gaseous MoCp(OH) (name: (cyclopentadienyl)(hydroxo)molybdenum) was studied in ωB97X-D3(BJ), where its shortest Mo–C bond length (central atom to ligand) equals 2.168 Å, its longest Mo–C distance from the central atom to a ligand equals 2.324 Å, its R_Mo–O equals 1.877 Å and its Cg–Mo–O angle (Cg = Cp ring centroid) equals 175 deg.
RuO₄(ads) on H-precovered Ru(0001) with an H areal density of 11.8 × 10^14 cm⁻² (1.02 nm² cell) was studied in rev-vdW-DF2 (remark: it may split as it lands), where its net charge of the adsorbed species by Bader analysis equals -1.65 e, its work function shift upon adsorption equals 0.33 eV and its highest harmonic vibrational frequency of the adsorbate equals 955 1/cm.
A surface Al atom (bonded to 3 O and F, and to F of the adsorbate; 3.0 Å below the adsorbate-free surface's top heavy atom) beside reacted HF (split into F (on Al) and H (on O)) on amorphous Al₂O₃ with a surface fluorine density of 7.2 nm⁻² (coverage 0.90 per nm²) was studied in PBEsol ΔSCF on r²SCAN+rVV10 geometries (remark: its lab check passed, but had no case like this; one small patch, and a learned potential made the glass; the surface is metastable, as it has a lower form; other products may be lower), where its Al 2p3/2 relative binding energy (substrate line set to zero) equals 0.36 eV.
Within r²SCAN+rVV10, single Ta atom on freestanding 1H-WS₂ monolayer with two adjacent S column vacancies (four S atoms missing) (where it lands, in a periodic sheet of 77 atoms) is found to have a highest occupied level relative to vacuum on the atom side of -4.93 eV and an E_LUMO − E_vac (atom side) of -4.53 eV.
Within a collision-limit estimate on ωB97M-V//PBE0-D3(BJ) with Lindemann falloff, the gas-phase reaction cyclo[CH2CH2CH2CH2CH2] → cyclo[CH2CH2CH2CH2CH] + H (remark: not checked against measurements) is found to have a log10 of the upper-bound first-order rate constant (s⁻¹) at 300 °C under 100 Pa of N₂ of -18.5.
Within ωB97M-V//PBE0-D3(BJ), the gas-phase reaction AsMe2(OMe) → AsMe2 + OMe (remark: not checked against measurements) is found to have a bond dissociation enthalpy, ΔH_298 of 293.2 kJ/mol, a reaction Gibbs free energy at 298 K and 1 bar of 245 kJ/mol, a reaction Gibbs free energy at 500 K and 1 bar of 211 kJ/mol and a reaction Gibbs free energy at 700 K and 1 bar of 178 kJ/mol.
Pca2_1 Hf₀.₅Zr₀.₅O₂:Ge with 6.25% Ge on the cation sublattice and 1.56% uncompensated O vacancies on the O sublattice (stress-free, one quasi-random Hf15Zr15Ge2O63 cell, single domain, axis 1 the long one and 3 along the polarization as counted from fluorite) was studied in r²SCAN+rVV10 (remark: not checked against measurements), where its piezo coefficient d33 equals -2.9 pm/V, its piezo coefficient d31 equals -3.2 pm/V, its piezo coefficient d32 equals -2.4 pm/V, its piezo coefficient d15 equals -6.4 pm/V, its piezo coefficient d24 equals 10.1 pm/V and its effective piezoelectric coefficient d33,f of a clamped film along c equals -4.54 pm/V.
H2O2 adsorbed on bare amorphous InGaZnO4 (coverage 0.86 per nm², reacted: split into O2H (on Zn) and H (on O), 1 O-H bond opened) was studied in HSE06-D3//r²SCAN+rVV10 (remark: not checked against measurements; one small patch, and a learned potential made the glass; other products may be lower), where its reaction energy for chemisorption from the gas, with reaction at the surface (negative = exothermic) equals -1.61 eV.
the gas-phase reaction Si(OCH3)3(CH2CH2CH3) + cyclo[OSiH2OSiH2OSiH2] → Si(OCH3)2(CH2CH2CH3)(OSiH2OSiH2OSiH2OCH3) (second reactant: a molecular model of a siloxane ring of three Si; surface modeled: silica) was studied in transition-state theory with Eckart tunneling on r²SCAN-D4//ωB97X-D3(BJ) (remark: not checked against measurements; a lower saddle may exist), where its decadic logarithm of the reaction rate constant in cm³ per molecule per second at 100 °C in the high-pressure limit equals -23.4, its decadic logarithm of the reaction rate constant in cm³ per molecule per second at 200 °C in the high-pressure limit equals -22.0, its decadic logarithm of the reaction rate constant in cm³ per molecule per second at 300 °C in the high-pressure limit equals -21.1 and its decadic logarithm of the reaction rate constant in cm³ per molecule per second at 400 °C in the high-pressure limit equals -20.4.
the gas-phase reaction Te(iPr)2 + NH3 → Te(iPr)(NH2) + C3H8 was studied in ωB97M-V//PBE0-D3(BJ) (remark: not checked against measurements; the barrier from the reactants' complex may be much higher), where its Δ‡H (one step, 298 K, from separated reactants) equals 248.9 kJ/mol, its activation Gibbs energy ΔG‡ at 298 K and 1 bar for a single step, with separated reactants as the zero of energy equals 291 kJ/mol, its activation Gibbs energy ΔG‡ at 500 K and 1 bar for a single step, with separated reactants as the zero of energy equals 321 kJ/mol and its activation Gibbs energy ΔG‡ at 700 K and 1 bar for a single step, with separated reactants as the zero of energy equals 351 kJ/mol.
An O atom (bonded to 2 In and 2 Zn; 2.90 Å from the defect) (the lower in shift of 2 such) at an O vacancy holding two H (charge 0; as two H on metals; the missing O was bonded to 4 In; nearest metals In at 2.1 Å, In at 2.1 Å, In at 2.3 Å, In at 2.5 Å and In at 3.5 Å) in amorphous indium-zinc oxide (1:1 In:Zn) was studied in r2SCAN (remark: not checked against measurements; a learned potential made the glass; includes a lasting rearrangement of the glass; with the core hole its sign may differ), where its initial-state oxygen 1s core-electron binding energy minus its mean value in the film without defects equals -0.10 eV and its defect-induced initial-state shift in the O 1s binding energy of the same atom equals 0.17 eV.
the reaction Cu(hfac)* + H* → Cu* + Hhfac* on Al-terminated θ-CuAl2(001) (Hhfac: hexafluoroacetylacetone (enol), hfac: hexafluoroacetylacetonate) was studied in harmonic transition-state theory on r²SCAN+rVV10//rev-vdW-DF2 (remark: the same calculation in rev-vdW-DF2 missed its lab check on barriers; the surface itself rearranges; a lower path, on which other bonds change too, may exist), where its log10 of the site-normalized backward rate constant in s⁻¹ at unit coverages, 300 °C equals 3.0.
Within r²SCAN+rVV10//rev-vdW-DF2, the dissociation of adsorbed BF into adsorbed B and F on Mo(110) (remark: the same calculation in rev-vdW-DF2 missed its lab check) is found to have an activation energy from the adsorbed reactant of 1.48 eV.
Si substituting for Ni at the coincidence interface of Pnma NiSi(010) with two sheets of graphene (substituting for Ni 1.9 Å from the interface plane, one antisite atom per 1.13 nm², matched at 4:21 surface cells, rotated by 12.6°, graphene strained by 2.4% and 1%) was studied in r²SCAN+rVV10 (remark: not checked against measurements; an idealized interface, with no sites tried inside the graphene), where its energy change on moving the solute from a substitutional site in bulk NiSi to the segregation site equals -1.94 eV.
Within PBEsol ΔSCF on r²SCAN+rVV10 geometries, a Cl atom (bonded to Zr; one of 2 alike) of intact adsorbed ZrCl4 on Ir(111) with one fcc-bound O atom per four top-layer Ir atoms (2×2 periodicity) (coverage 0.98 per nm²) (remark: not checked against measurements) is found to have a chemical shift of the chlorine 2p3/2 binding energy relative to chlorine bonded to zirconium in ZrCl₄ vapour, corrected by adding the work function of the adsorbate-free surface of -2.34 eV.
pyridine adsorbed on Si(110), with one H on each top Si atom (coverage 0.80 per nm², intact) was studied in r²SCAN+rVV10, where its deformation energy of the substrate equals 0.01 eV, its adsorbate deformation energy equals 0.00 eV, its adsorbate-surface interaction energy relative to the deformed fragments equals -0.37 eV and its Ec^nl contribution to E_ads equals -0.24 eV.
Within rev-vdW-DF2, an adlayer of CH3C on Co/Si-terminated CoSi(100) (1.17 nm² cell) (remark: not checked against measurements) is found to have an average formation energy per adsorbate at a coverage of 7.7 nm⁻², relative to gas-phase CH₄ and H₂ of 2.29 eV.
Within HSE06 on r²SCAN geometries, an H atom (of a hydroxyl; nearest O at 1.048 and 1.34 Å; its O has In at 2.17 Å (which has 6 O), In at 2.17 Å (5 O), In at 2.18 Å (5 O)) at interstitial H (charge -1; as a hydroxyl; nearest metals In at 2.7 Å, In at 2.8 Å, In at 2.8 Å, In at 2.8 Å and In at 2.9 Å) in amorphous In-Zn oxide (In:Zn = 5:1) (remark: such values missed their lab check, which had only other elements; a learned potential made the glass; metals trap two of the electrons, and in HSE06 such forms are almost never as stable as charge +1; includes a lasting rearrangement of the glass) is found to have a quadrupolar coupling C_Q(²H) of 0.110 MHz and a quadrupole asymmetry parameter η of 0.01.
Within HSE06, a vacant N site near the interface of SiO₂ on both polar faces of GaN (3.9 Å into the GaN from interface 1, the Ga face, (0001), of GaN against SiO2, at a site bonded to 4 Ga) (remark: one site in one model; shallow levels aren't counted) is found to have a q(EF = E_VBM), GaN of 3 e and a stable charge state for the Fermi level at the GaN conduction band minimum of -1 e.
The point defect C_{B} in zinc-blende boron phosphide [F4̄3m] (neutral, 1 unpaired electron, 1e20 defects/cm³) was studied in r²SCAN + T-matrix and Boltzmann transport (remark: this method missed its lab check; leaves out scattering by the defect's spin or reorientation; sensitive to a small gap between the defect's levels), where its LTC at 300 K with a 20 nm boundary MFP equals 32.6 W/m·K, its LTC at 300 K with a 100 nm boundary MFP equals 95.0 W/m·K and its LTC at 300 K with a 1000 nm boundary MFP equals 232 W/m·K.
the gas-phase dissociative ionization e⁻ + SiF2ClI → SiF2I⁺ + Cl + 2 e⁻ was studied in ωB97M-V//ωB97X-D3(BJ) (remark: not checked against measurements), where its thermodynamic energy threshold E_thr at 0 K equals 12.89 eV.
Within r²SCAN+rVV10, a free-standing (111) slab of polar orthorhombic (Pca21) HfO₂ with 5 cation layers (polar axis c, with 2 × (F⁻ added on the positive face and O replaced by F on the negative face) per 45 Å² cell) (remark: not checked against measurements) is found to have an interlayer relaxation between cation layers 1 and 2 relative to the bulk (numbered from the positive polar surface) of -0.7 %, an interlayer relaxation between cation layers 2 and 3 relative to the bulk (numbered from the positive polar surface) of -2.6 %, an interlayer relaxation between cation layers 3 and 4 relative to the bulk (numbered from the positive polar surface) of -2.5 % and an interlayer relaxation between cation layers 4 and 5 relative to the bulk (numbered from the positive polar surface) of -0.6 %.
Within PBEsol, vacancy-compensated Mg-doped wurtzite GaN (Mg on 12.5% of cation sites, vacancies on 4.17% of N sites) (stress-free, one quasi-random Ga42Mg6N46 cell) (remark: not checked against measurements) is found to have an a lattice parameter of 3.216 Å and a lattice constant c of 5.217 Å.
Within r²SCAN+rVV10, GeH4 adsorbed on amorphous SiO₂ after drying, with exposed, strained Si and a free OH coverage of 1.4 per nm² (1.45 nm² cell) (remark: one patch of a glass that a learned potential made; the slab has a lower form) is found to have a shortest distance from the molecule's Ge to the surface's Si of 3.88 Å and a net Bader charge of the adsorbed molecule of 0.02 e.